Computed values

When the point defect Br_Se (site 1 of 2) in ordered GeS0.5Se1.5 (C2) (+2% biaxial strain in the (100) plane ({001} in the parent tetragonal cell), 1/18 doping) is calculated with PBE, the M_tot per cell is 1 μB and the largest on-site spin moment is 0.075 μB.